Formula, Space group, Case, Theory, Substitution energy [eV]
Li2MgCoF6, "R3, #146", "Na at the Li position (NaLi) (6-fold site), 1 out of 8", r2SCAN+rVV10, 0.59